Relaxed structures from a DFT study of these cases:
- an O vacancy with added 2 H near the interface of GeO2 on Ge(001)
- an O vacancy near the interface of GeO2 on Ge(001)

They can include metastable forms and reference structures, such as a clean host or a free molecule. Learned potentials proposed many of the starting structures, and made any amorphous part.

A periodic cell (Ge124H8O62, charge +1, net moment 1 μB), relaxed in r2SCAN:
194
Lattice="11.3532 0 0 0 11.3532 0 0.4811 -0.3806 28.5721" pbc="T T T"
H 4.348 9.264 0.045
O 4.984 4.854 0.08
O 5.942 0.356 0.52
O 3.146 2.834 0.812
O 8.566 8.275 0.766
H 11.125 5.437 0.986
Ge 7.236 1.327 1.257
Ge 2.051 7.433 1.281
Ge 9.768 9.493 1.284
Ge 1.945 1.669 1.436
Ge 4.278 4.037 1.479
Ge 10.157 4.375 1.503
Ge 7.41 7.139 1.544
Ge 3.856 9.184 1.471
Ge 0.193 8.391 2.628
Ge 0.16 2.779 2.748
Ge 2.951 5.639 2.747
Ge 3.032 11.186 2.691
Ge 8.627 11.203 2.653
Ge 5.908 2.756 2.77
Ge 5.73 8.367 2.829
Ge 8.687 5.619 2.957
Ge 4.477 1.259 4.127
Ge 10.073 1.28 4.085
Ge 1.507 9.878 4.127
Ge 7.184 9.868 4.142
Ge 1.542 4.212 4.179
Ge 10.178 7.05 4.214
Ge 7.241 4.161 4.255
Ge 4.404 6.918 4.26
Ge 3.011 2.732 5.522
Ge 8.691 2.705 5.582
Ge 2.951 8.428 5.566
Ge 8.665 8.464 5.557
Ge 0.109 11.259 5.582
Ge 5.841 11.26 5.641
Ge 5.811 5.536 5.685
Ge 0.172 5.603 5.66
Ge 1.56 1.337 6.955
Ge 7.267 1.322 7.035
Ge 4.386 4.111 7.048
Ge 10.083 4.152 7.009
Ge 7.261 7.021 6.987
Ge 4.387 9.831 6.999
Ge 10.054 9.856 7.028
Ge 1.584 7.018 7.051
Ge 2.963 -0.084 8.399
Ge 0.161 2.741 8.425
Ge 8.658 5.592 8.416
Ge 5.825 8.415 8.423
Ge 11.484 8.426 8.449
Ge 8.66 -0.088 8.482
Ge 5.83 2.721 8.463
Ge 2.991 5.573 8.466
Ge 4.373 1.31 9.846
Ge 7.241 4.19 9.839
Ge 1.571 9.848 9.837
Ge 10.102 1.337 9.868
Ge 1.557 4.151 9.869
Ge 4.423 7.004 9.865
Ge 10.063 6.994 9.858
Ge 7.222 9.83 9.868
Ge 5.753 -0.128 11.27
Ge 11.523 -0.103 11.279
Ge 2.981 2.734 11.303
Ge 8.679 2.798 11.257
Ge 5.82 5.574 11.298
Ge 11.492 5.581 11.282
Ge 2.999 8.443 11.276
Ge 8.647 8.413 11.298
Ge 7.174 1.373 12.553
Ge 1.595 1.272 12.726
Ge 4.372 4.185 12.726
Ge 10.098 4.179 12.731
Ge 1.573 7.016 12.662
Ge 7.213 7 12.718
Ge 10.114 9.829 12.686
Ge 4.365 9.843 12.779
Ge 8.6 -0.027 13.908
Ge 5.785 2.703 14.081
Ge 11.547 2.711 14.113
Ge 8.676 5.632 14.136
Ge 11.571 8.412 14.144
Ge 2.946 5.628 14.151
Ge 5.769 8.384 14.181
Ge 2.953 -0.113 14.284
Ge 10.032 1.266 15.383
Ge 7.21 4.149 15.41
Ge 7.289 9.886 15.355
Ge 4.453 1.3 15.637
Ge 1.58 4.145 15.554
Ge 10.145 7.02 15.569
Ge 4.287 7.038 15.684
Ge 1.552 9.777 15.766
Ge 8.848 2.921 16.738
Ge 9.128 8.972 16.66
Ge 5.694 5.403 16.809
Ge 10.887 10.813 16.762
Ge 5.974 -0.15 16.882
Ge 11.276 5.309 16.923
Ge 3.307 3.065 16.98
O 9.914 4.227 17.224
Ge 2.957 8.418 17.398
O 4.567 4.199 17.473
H 6.869 0.718 17.767
H 6.431 6.001 18.005
O 8.314 8.685 18.225
O 10.949 0.321 18.331
O 8.316 2.309 18.315
H 0.433 5.621 18.311
Ge 4.661 9.937 18.487
O 2.596 2.707 18.561
O 2.007 7.407 18.596
O 3.831 -0.026 19.231
O 10.547 7.541 19.509
H 5.424 6.925 19.59
O 1.084 9.713 19.604
Ge 8.465 3.128 19.849
Ge 0.877 7.994 19.831
Ge 9.108 8.547 19.777
O 5.661 9.412 19.849
O 7.128 4.29 19.872
Ge 11.166 10.889 19.873
O 10.075 3.774 20.017
Ge 2.926 3.214 20.205
O 4.24 4.386 20.345
O 9.693 10.083 20.394
Ge 6.117 7.843 20.582
O 1.496 4.03 20.778
O 7.875 7.882 20.799
Ge 4.097 0.352 20.913
O 0.417 0.712 20.979
O 8.236 1.943 21.113
Ge 5.834 4.482 21.054
O 3.2 1.812 21.206
O 5.795 0.611 21.277
Ge 11.204 3.89 21.35
O 1.238 7.593 21.494
O 6.094 6.077 21.743
O 3.548 10.347 21.872
Ge 6.795 1.784 22.086
O 10.862 5.409 22.099
O 6.024 3.33 22.332
O 5.59 8.306 22.322
O 10.866 2.715 22.588
Ge 11.419 1.065 22.657
Ge 0.392 6.732 22.788
Ge 4.452 9.497 23.094
O 10.233 -0.065 23.211
Ge 6.118 6.768 23.48
O 10.391 7.549 23.576
O 1.47 0.967 23.692
O 7.275 1.324 23.678
O 3.546 2.921 23.75
O 7.766 6.134 23.765
O 4.555 5.989 23.93
O 1.649 6.292 23.928
O 3.271 8.592 23.979
H 3.93 3.72 24.136
O 5.193 10.711 24.087
Ge 3.179 6.928 24.525
Ge 6.73 -0.029 24.615
Ge 2.207 2.252 24.628
Ge 9.251 6.647 24.593
O 8.078 10.213 24.619
O 6.076 8.041 24.766
Ge 9.667 10.98 24.848
O 1.04 3.515 24.886
O 10.168 5.262 25.139
O 10.635 9.695 25.5
H 9.62 0.874 25.708
Ge 11.324 4.294 26.002
O 8.701 7.595 25.974
O 2.842 1.505 26.072
O 6.487 0.599 26.23
Ge 6.991 7.895 26.244
O 3.103 6.824 26.272
O 1.783 10.107 26.556
O 10.432 3.005 26.804
Ge 11.573 9.408 26.915
O 6.311 6.487 27.036
Ge 2.659 0.144 27.118
O 11.794 7.687 27.052
O 0.99 5.061 27.216
O 6.698 9.293 27.249
Ge 1.79 6.62 27.439
Ge 5.952 10.866 27.48
O 8.105 4.332 27.606
O 4.213 10.842 27.557
Ge 9.354 3.227 28.178
Ge 6.913 5.433 28.298
O 10.781 9.954 28.386
O 1.741 0.652 28.52
O 8.61 1.648 28.471

A periodic cell (Ge124H8O62), relaxed in r2SCAN:
194
Lattice="11.3532 0 0 0 11.3532 0 0.4811 -0.3806 28.5721" pbc="T T T"
O 4.977 4.857 0.097
H 4.331 9.272 0.059
O 5.935 0.383 0.503
O 3.138 2.851 0.813
O 8.556 8.282 0.772
H 11.102 5.459 1.001
Ge 7.228 1.332 1.276
Ge 2.05 7.437 1.316
Ge 9.76 9.498 1.301
Ge 1.938 1.682 1.433
Ge 4.269 4.044 1.501
Ge 10.147 4.391 1.532
Ge 3.847 9.197 1.489
Ge 7.404 7.152 1.574
Ge 0.181 8.403 2.639
Ge 3.015 11.204 2.695
Ge 8.617 11.209 2.659
Ge 0.157 2.79 2.753
Ge 5.898 2.767 2.778
Ge 2.95 5.644 2.767
Ge 5.72 8.381 2.843
Ge 8.677 5.637 2.982
Ge 4.457 1.281 4.14
Ge 10.059 1.299 4.093
Ge 1.491 9.899 4.137
Ge 1.529 4.228 4.197
Ge 10.166 7.073 4.238
Ge 7.17 9.887 4.16
Ge 7.223 4.178 4.272
Ge 4.39 6.939 4.279
Ge 2.997 2.754 5.531
Ge 5.825 -0.065 5.64
Ge 11.446 -0.07 5.587
Ge 8.676 2.727 5.583
Ge 2.936 8.453 5.569
Ge 8.65 8.489 5.566
Ge 0.158 5.622 5.666
Ge 5.796 5.559 5.696
Ge 1.542 1.365 6.966
Ge 7.248 1.352 7.042
Ge 10.061 4.178 7.016
Ge 7.242 7.051 7.001
Ge 4.369 9.863 7.002
Ge 10.036 9.885 7.041
Ge 4.366 4.141 7.062
Ge 1.565 7.046 7.059
Ge 2.949 -0.055 8.395
Ge 0.141 2.776 8.42
Ge 8.641 5.622 8.413
Ge 5.803 8.457 8.418
Ge 11.466 8.454 8.448
Ge 8.637 -0.055 8.481
Ge 5.816 2.754 8.462
Ge 2.969 5.609 8.469
Ge 4.356 1.344 9.844
Ge 7.222 4.23 9.845
Ge 1.552 9.883 9.837
Ge 10.076 1.379 9.867
Ge 1.527 4.19 9.875
Ge 10.04 7.025 9.863
Ge 4.398 7.053 9.865
Ge 7.197 9.869 9.876
Ge 5.734 -0.08 11.272
Ge 11.498 -0.063 11.255
Ge 2.964 2.775 11.279
Ge 8.664 2.843 11.255
Ge 5.801 5.632 11.276
Ge 11.463 5.619 11.288
Ge 8.619 8.445 11.286
Ge 2.971 8.484 11.279
Ge 7.156 1.428 12.561
Ge 1.563 1.324 12.699
Ge 4.343 4.248 12.687
Ge 7.188 7.043 12.724
Ge 1.542 7.056 12.677
Ge 10.087 9.868 12.66
Ge 10.063 4.23 12.755
Ge 4.343 9.887 12.783
Ge 8.6 0.017 13.881
Ge 5.795 2.845 14.04
Ge 11.529 2.747 14.098
Ge 2.952 5.68 14.139
Ge 11.518 8.459 14.13
Ge 2.9 -0.063 14.25
Ge 8.612 5.662 14.161
Ge 5.732 8.417 14.179
Ge 7.269 9.941 15.319
Ge 10.007 1.319 15.377
Ge 4.412 1.437 15.507
Ge 1.535 4.225 15.54
Ge 7.085 4.292 15.519
Ge 10.082 7.08 15.572
Ge 4.365 6.971 15.704
Ge 1.499 9.819 15.745
Ge 5.913 0.001 16.711
Ge 8.792 2.986 16.671
Ge 9.091 9.048 16.673
Ge 10.85 10.864 16.771
Ge 11.215 5.364 16.908
Ge 3.221 3.078 16.959
O 9.885 4.248 17.242
Ge 5.915 5.709 17.21
Ge 2.93 8.39 17.256
O 4.495 4.31 17.592
H 6.749 0.795 17.715
O 8.356 2.256 18.246
Ge 4.578 10.003 18.175
H 0.413 5.646 18.289
O 8.332 8.823 18.297
O 10.885 0.295 18.386
O 2.607 2.614 18.563
H 4.466 4.273 18.588
O 2.053 7.428 18.562
H 6.74 9.382 18.838
O 3.812 -0.109 19.188
O 5.875 9.408 19.304
O 10.598 7.54 19.427
O 1.109 9.721 19.634
Ge 8.541 3.004 19.799
Ge 0.921 7.994 19.798
Ge 9.147 8.479 19.832
O 7.183 4.145 19.896
Ge 11.153 10.852 19.911
O 10.143 3.659 20.01
Ge 2.921 2.981 20.249
O 4.343 4.089 20.206
Ge 6.127 7.397 20.442
O 9.738 9.995 20.506
O 7.92 7.732 20.78
Ge 4.183 0.156 20.862
O 1.56 3.846 20.884
O 0.392 0.7 21.006
O 8.323 1.781 21.036
Ge 5.891 4.259 21.082
O 5.899 0.396 21.151
O 3.276 1.602 21.24
Ge 11.226 3.802 21.376
O 1.25 7.551 21.462
O 6.09 5.822 21.811
O 3.694 10.093 21.75
Ge 6.89 1.55 22
O 10.914 5.361 22.043
O 6.017 3.037 22.287
O 5.678 8.139 22.337
O 10.828 2.671 22.638
Ge 11.4 1.022 22.692
Ge 0.416 6.689 22.764
Ge 4.549 9.324 23.071
O 10.238 -0.126 23.248
Ge 6.132 6.708 23.504
O 10.405 7.495 23.547
O 7.386 1.124 23.594
O 1.475 0.94 23.693
O 3.498 2.956 23.705
O 7.786 6.09 23.776
O 1.669 6.242 23.906
O 4.571 5.92 23.983
O 3.307 8.527 23.984
O 5.233 10.643 23.98
H 3.877 3.751 24.107
Ge 3.189 6.87 24.545
Ge 6.759 -0.155 24.59
Ge 2.213 2.23 24.623
Ge 9.27 6.616 24.597
O 8.106 10.088 24.665
O 6.084 7.988 24.803
O 1.03 3.466 24.92
Ge 9.677 10.897 24.884
O 10.201 5.235 25.126
O 10.679 9.63 25.509
H 9.602 0.785 25.751
O 2.901 1.467 26.031
Ge 11.327 4.267 26.031
O 8.724 7.55 25.987
O 6.49 0.541 26.172
O 3.094 6.779 26.288
Ge 7.016 7.872 26.27
O 1.798 10.092 26.573
O 10.417 2.994 26.828
Ge 11.597 9.379 26.947
Ge 2.682 0.134 27.113
O 6.323 6.482 27.071
O 0.457 7.661 27.092
O 0.995 5.032 27.24
O 6.733 9.281 27.267
Ge 1.801 6.589 27.483
O 4.234 10.817 27.528
Ge 5.973 10.851 27.472
O 8.101 4.332 27.63
Ge 9.35 3.23 28.212
Ge 6.913 5.43 28.34
O 10.784 9.95 28.393
O 1.757 0.676 28.495
O 8.607 1.649 28.489

A periodic cell (Ge124H8O62, charge +4), relaxed in r2SCAN:
194
Lattice="11.3532 0 0 0 11.3532 0 0.4811 -0.3806 28.5721" pbc="T T T"
H 4.284 9.323 0.04
O 4.952 4.83 0.052
O 5.729 0.586 0.554
O 8.525 8.218 0.738
O 3.119 2.802 0.792
H 11.101 5.418 0.989
Ge 7.165 1.367 1.28
Ge 1.998 7.433 1.285
Ge 9.718 9.452 1.269
Ge 1.941 1.625 1.434
Ge 4.236 4.016 1.456
Ge 10.133 4.351 1.496
Ge 3.825 9.172 1.473
Ge 7.402 7.097 1.607
Ge 0.142 8.372 2.65
Ge 8.555 11.171 2.624
Ge 0.12 2.73 2.725
Ge 2.894 5.613 2.732
Ge 3.012 11.159 2.725
Ge 5.862 2.773 2.813
Ge 5.69 8.337 2.837
Ge 8.685 5.575 2.993
Ge 4.45 1.236 4.139
Ge 10.021 1.236 4.057
Ge 7.142 9.837 4.138
Ge 1.468 9.853 4.133
Ge 1.498 4.165 4.157
Ge 4.354 6.88 4.249
Ge 10.158 7.016 4.235
Ge 7.208 4.148 4.285
Ge 2.963 2.694 5.53
Ge 8.653 2.657 5.587
Ge 2.904 8.387 5.574
Ge 8.619 8.423 5.567
Ge 11.406 11.225 5.582
Ge 5.759 5.513 5.702
Ge 0.144 5.552 5.673
Ge 5.804 11.218 5.656
Ge 1.511 1.293 6.95
Ge 7.229 1.276 7.036
Ge 4.341 4.066 7.044
Ge 10.046 4.103 7.006
Ge 7.215 6.983 6.996
Ge 4.345 9.783 6.997
Ge 10.01 9.812 7.024
Ge 1.549 6.966 7.053
Ge 11.469 2.689 8.437
Ge 8.611 5.537 8.422
Ge 5.775 8.367 8.441
Ge 2.913 11.217 8.402
Ge 5.78 2.668 8.468
Ge 2.947 5.515 8.478
Ge 11.435 8.372 8.451
Ge 8.613 11.209 8.492
Ge 4.327 1.249 9.843
Ge 7.189 4.131 9.836
Ge 1.528 9.784 9.829
Ge 10.054 1.278 9.864
Ge 1.513 4.094 9.873
Ge 4.376 6.938 9.867
Ge 10.019 6.937 9.856
Ge 7.176 9.778 9.872
Ge 2.935 2.669 11.31
Ge 8.62 2.729 11.258
Ge 5.767 5.505 11.311
Ge 11.443 5.52 11.292
Ge 8.591 8.345 11.302
Ge 2.944 8.367 11.28
Ge 5.703 11.165 11.285
Ge 11.474 11.182 11.274
Ge 7.12 1.313 12.566
Ge 1.546 1.195 12.71
Ge 4.326 4.103 12.734
Ge 10.035 4.113 12.716
Ge 1.532 6.939 12.677
Ge 7.162 6.933 12.717
Ge 10.067 9.756 12.673
Ge 4.324 9.745 12.769
Ge 8.56 -0.101 13.906
Ge 11.48 2.636 14.082
Ge 5.756 2.651 14.115
Ge 8.591 5.534 14.137
Ge 11.506 8.337 14.149
Ge 2.911 5.547 14.173
Ge 5.702 8.276 14.203
Ge 2.901 11.135 14.247
Ge 7.226 9.808 15.341
Ge 9.967 1.217 15.373
Ge 1.497 4.06 15.516
Ge 7.063 4.185 15.473
Ge 4.383 1.189 15.583
Ge 10.083 6.907 15.552
Ge 4.329 6.849 15.736
Ge 1.504 9.7 15.749
Ge 9.132 8.925 16.57
Ge 8.756 2.9 16.677
Ge 10.869 10.792 16.757
Ge 5.922 -0.218 16.865
Ge 3.19 2.909 16.893
Ge 11.22 5.213 16.92
Ge 5.675 5.339 17.195
O 4.503 3.965 17.34
O 9.858 4.136 17.281
Ge 2.91 8.271 17.307
H 6.788 0.626 17.801
O 8.229 2.284 18.302
H 0.392 5.572 18.293
O 10.849 0.252 18.356
O 8.363 8.645 18.372
Ge 4.598 9.764 18.386
O 2.442 2.473 18.465
H 7.407 8.84 18.513
O 2.025 7.331 18.618
H 6.912 4.846 18.858
O 3.958 -0.193 19.269
O 10.603 7.509 19.524
O 5.822 8.883 19.533
O 1.112 9.697 19.599
Ge 8.525 3.093 19.788
O 7.122 4.396 19.763
Ge 0.953 7.975 19.844
Ge 11.208 10.877 19.889
O 10.047 3.858 20.021
O 4.097 4.221 20.044
Ge 9.247 8.495 19.97
Ge 2.775 3.047 20.067
O 9.749 10.06 20.502
O 1.451 3.956 20.724
Ge 5.582 4.601 20.795
Ge 4.126 0.329 20.91
Ge 6.258 7.88 20.874
O 0.443 0.735 20.958
O 8.004 7.779 20.952
O 5.566 6.308 21.101
O 3.153 1.738 21.164
O 8.15 2.118 21.164
O 5.792 0.733 21.288
Ge 11.187 3.905 21.363
O 1.261 7.637 21.526
O 3.703 10.229 21.804
Ge 6.674 2.006 22.096
O 10.901 5.442 22.093
O 5.967 3.62 22.155
Ge 11.466 1.091 22.649
O 10.819 2.71 22.561
O 5.799 8.42 22.568
Ge 0.435 6.747 22.809
O 10.305 -0.056 23.203
Ge 4.466 9.607 23.225
O 1.549 1.027 23.632
O 10.44 7.581 23.6
O 7.038 1.661 23.742
O 7.742 6.381 23.745
O 3.564 2.99 23.79
O 1.731 6.292 23.898
Ge 6.176 7.101 23.937
O 4.693 6.176 23.981
O 3.323 8.648 24.074
O 5.152 10.914 24.096
H 4.141 3.521 24.352
O 8.026 10.459 24.483
Ge 6.688 0.206 24.64
Ge 3.192 6.967 24.586
Ge 2.218 2.291 24.652
Ge 9.301 6.73 24.655
Ge 9.654 -0.254 24.828
O 0.984 3.505 24.859
O 10.119 5.261 25.093
O 6.111 8.338 25.15
H 9.651 1.025 25.639
O 10.456 9.747 25.554
Ge 11.277 4.288 25.991
O 2.833 1.562 26.108
O 8.763 7.642 26.051
O 6.501 0.709 26.29
O 3.124 6.766 26.306
O 1.684 10.215 26.389
Ge 7.135 8.048 26.569
O 10.374 3.008 26.78
O 0.478 7.717 26.846
Ge 11.541 9.437 26.862
Ge 2.673 0.121 27.065
O 0.927 5.083 27.19
O 6.38 6.602 27.182
O 4.232 10.704 27.298
Ge 1.742 6.634 27.434
O 6.954 9.493 27.508
Ge 5.944 10.956 27.522
O 8.075 4.343 27.59
Ge 9.311 3.225 28.176
Ge 6.904 5.402 28.377
O 10.825 9.887 28.397
O 1.809 0.516 28.527
O 8.559 1.651 28.486

A periodic cell (Ge124H8O62, charge +4), relaxed in r2SCAN:
194
Lattice="11.3532 0 0 0 11.3532 0 0.4811 -0.3806 28.5721" pbc="T T T"
H 4.253 9.412 0.049
O 4.928 4.879 0.081
O 5.675 0.668 0.41
O 3.096 2.83 0.813
O 8.519 8.237 0.753
H 11.084 5.421 1.005
Ge 7.096 1.369 1.231
Ge 1.955 7.474 1.271
Ge 9.712 9.459 1.315
Ge 1.934 1.626 1.428
Ge 4.21 4.046 1.473
Ge 10.107 4.365 1.522
Ge 3.801 9.2 1.478
Ge 7.389 7.116 1.619
Ge 8.496 11.182 2.623
Ge 0.093 2.72 2.726
Ge 2.85 5.638 2.736
Ge 0.119 8.372 2.701
Ge 5.828 2.768 2.818
Ge 5.66 8.343 2.849
Ge 2.983 11.165 2.755
Ge 8.659 5.585 3.02
Ge 9.984 1.232 4.066
Ge 4.425 1.235 4.165
Ge 1.471 4.159 4.165
Ge 7.115 9.834 4.158
Ge 1.447 9.852 4.173
Ge 7.183 4.137 4.299
Ge 4.323 6.882 4.264
Ge 10.136 7.007 4.277
Ge 8.627 2.649 5.615
Ge 2.933 2.688 5.557
Ge 2.883 8.38 5.613
Ge 8.591 8.415 5.602
Ge 11.368 11.219 5.612
Ge 0.121 5.531 5.705
Ge 5.727 5.499 5.723
Ge 5.776 11.209 5.686
Ge 1.483 1.279 6.987
Ge 10.024 4.084 7.045
Ge 7.191 6.965 7.031
Ge 4.327 9.769 7.037
Ge 7.206 1.259 7.07
Ge 4.315 4.046 7.078
Ge 1.528 6.945 7.087
Ge 9.986 9.797 7.064
Ge 2.89 11.196 8.445
Ge 5.754 2.644 8.51
Ge 11.442 2.668 8.485
Ge 2.92 5.488 8.52
Ge 8.589 5.516 8.467
Ge 5.752 8.345 8.486
Ge 11.411 8.345 8.492
Ge 8.583 11.188 8.535
Ge 4.311 1.214 9.901
Ge 10.022 1.254 9.912
Ge 1.49 4.065 9.929
Ge 7.165 4.105 9.881
Ge 4.358 6.901 9.907
Ge 10.005 6.907 9.912
Ge 1.511 9.75 9.873
Ge 7.156 9.751 9.927
Ge 8.584 2.7 11.311
Ge 2.923 8.314 11.323
Ge 11.447 11.149 11.306
Ge 2.917 2.636 11.366
Ge 5.746 5.473 11.364
Ge 11.424 5.484 11.365
Ge 8.568 8.309 11.36
Ge 5.688 11.127 11.359
Ge 1.516 1.153 12.747
Ge 7.09 1.296 12.651
Ge 10.051 9.723 12.717
Ge 4.316 4.067 12.797
Ge 9.992 4.078 12.781
Ge 1.535 6.891 12.759
Ge 7.146 6.884 12.788
Ge 4.314 9.66 12.823
Ge 8.556 -0.129 13.956
Ge 11.448 2.595 14.12
Ge 5.704 2.62 14.219
Ge 8.565 5.502 14.235
Ge 11.476 8.291 14.195
Ge 2.863 11.048 14.248
Ge 2.92 5.482 14.272
Ge 5.703 8.208 14.303
Ge 9.97 1.171 15.44
Ge 7.229 9.782 15.395
Ge 4.29 1.103 15.601
Ge 1.448 4.007 15.569
Ge 7.11 4.083 15.601
Ge 10.067 6.883 15.633
Ge 1.486 9.641 15.779
Ge 4.322 6.784 15.893
Ge 9.144 8.924 16.635
Ge 8.786 2.81 16.808
Ge 10.899 10.765 16.823
Ge 5.902 -0.213 16.866
Ge 3.017 2.731 16.962
Ge 11.21 5.181 16.987
O 4.515 3.63 17.129
O 9.855 4.11 17.33
Ge 5.572 5.047 17.291
Ge 2.891 8.241 17.356
H 6.728 0.669 17.806
O 10.928 0.235 18.415
O 8.283 2.249 18.422
H 0.402 5.535 18.352
O 8.383 8.708 18.438
Ge 4.561 9.789 18.358
O 2.376 2.508 18.602
O 2.039 7.262 18.65
H 7.437 8.951 18.574
O 3.858 -0.192 19.222
O 5.832 8.952 19.496
O 10.587 7.478 19.56
O 1.141 9.617 19.569
Ge 8.689 3.208 19.843
Ge 5.877 4.539 19.82
O 7.698 4.668 19.823
O 4.017 4.541 19.862
Ge 0.949 7.911 19.861
Ge 11.315 10.857 19.943
O 10.376 3.596 19.986
Ge 9.283 8.524 20.024
Ge 2.922 3.195 20.129
O 9.847 10.058 20.579
Ge 4.192 0.339 20.841
O 5.622 6.302 20.779
Ge 6.282 7.99 20.85
O 0.696 0.618 21.023
O 1.633 3.978 20.997
H 4.661 6.226 20.953
O 8.003 7.861 21.006
O 5.92 0.497 21.148
O 3.398 1.84 21.158
O 8.315 2.108 21.178
O 5.797 3.36 21.173
Ge 11.316 3.815 21.436
O 1.269 7.551 21.533
O 3.684 10.255 21.75
Ge 6.678 1.982 21.753
O 10.885 5.347 22.142
O 5.723 8.376 22.518
O 10.924 2.592 22.609
Ge 11.712 1.041 22.7
Ge 0.416 6.676 22.816
Ge 4.406 9.632 23.188
O 10.684 -0.196 23.336
O 6.598 1.879 23.51
O 1.841 1.142 23.609
O 10.436 7.557 23.592
O 7.726 6.377 23.718
O 4.688 6.204 23.927
O 1.709 6.261 23.924
Ge 6.172 7.109 23.935
O 3.288 8.637 24.027
H 4.425 3.142 24.123
O 3.53 3.499 24.063
O 5.138 10.883 24.09
O 8.056 10.787 24.159
Ge 6.63 0.393 24.444
Ge 9.28 6.712 24.634
Ge 3.18 6.95 24.566
Ge 2.31 2.442 24.705
Ge 9.667 -0.092 24.766
O 0.919 3.466 24.898
O 10.065 5.233 25.083
O 6.151 8.373 25.11
H 9.66 1.273 25.422
O 10.138 9.955 25.823
Ge 11.248 4.316 26.004
O 8.757 7.623 26.035
O 6.506 0.779 26.142
O 2.94 1.656 26.132
O 3.116 6.812 26.294
O 1.53 10.431 26.265
Ge 7.143 8.083 26.553
O 0.495 7.853 26.708
O 10.367 3.046 26.832
Ge 11.475 9.558 26.855
Ge 2.675 0.174 26.999
O 0.861 5.193 27.175
O 6.365 6.666 27.205
O 4.222 10.694 27.156
Ge 5.931 -0.335 27.369
Ge 1.696 6.739 27.382
O 6.962 9.567 27.43
O 8.04 4.368 27.602
Ge 9.281 3.259 28.202
Ge 6.881 5.442 28.384
O 1.867 0.496 28.512
O 8.55 1.673 28.494
O 10.974 9.86 28.51
